DFT results

clean Cu(111) compared with amorphous HfO2 with an OH density of 6.7 nm⁻², initial uptake of HfCl4 after the inhibitor pyridine (100 Pa; a full layer wherever it stays), precursor at 10 Pa | transition-state theory on r2SCAN+rVV10 (no better than guessing on published processes) (remark: this method missed its lab check on sticking probabilities; first steps on ideal surfaces, not a film's selectivity; one patch of a glass that a learned potential made; the limits are for a further step that takes 1 s or no time; this approach missed its lab check on selectivity; uptake on Cu(111) is rough; uptake on HfO2 may be too high) | lower limit of log10 of the uptake rate on Cu(111) over that on HfO2 (150 °C) -20.7 | lower limit of log10 of the uptake rate on Cu(111) over that on HfO2 (250 °C) -19.8 | lower limit of log10 of the uptake rate on Cu(111) over that on HfO2 (350 °C) -7.2 | upper limit of log10 of the uptake rate on Cu(111) over that on HfO2 (150 °C) -10.7 | upper limit of log10 of the uptake rate on Cu(111) over that on HfO2 (250 °C) -9.4 | upper limit of log10 of the uptake rate on Cu(111) over that on HfO2 (350 °C) 0.0